DFT results

We ran GGA-PBE on CrMoN<sub>2</sub> (space group P6<sub>3</sub>/mmc, no. 194) (+2.4% (0001) biaxial strain) and found that its volume is 9.4 Å³ per atom.
We ran rigid-ion Morse (force field) on Sn<sub>3</sub>GeO<sub>8</sub> (space group Immm, no. 71) and found that its volume is 11.3 Å³ per atom.